DFT results

compound	system	method	remark	work function of the uncoated surface [eV]
pristine Al(111)	ordered monolayer of the phosphonic acid C11H23O3P (R-PO(OH)2 → RPO3H* + ½ H2, R = undec-10-enyl), molecular coverage 3.63 nm⁻², 1 per periodic cell	optB88-vdW on rev-vdW-DF2 geometries	not checked against measurements; noisy by about 0.05 eV	4.23
clean NiAl(110) surface	ordered monolayer of the amine C6H7N (R-NH2 → RNH2*, R = phenyl), molecular coverage 3.46 nm⁻², 2 per periodic cell	optB88-vdW on rev-vdW-DF2 geometries	not checked against measurements; noisy by about 0.05 eV	4.89